Computed values

C (Fd-3m), Be on C's site next to O on C's site, charge -1, spin 1/2, about Cs symmetry by DFT-HSE06 => net spin on all the Be atoms 0.00 electrons, net spin on all the C atoms 0.90 electrons, net spin on all the O atoms 0.10 electrons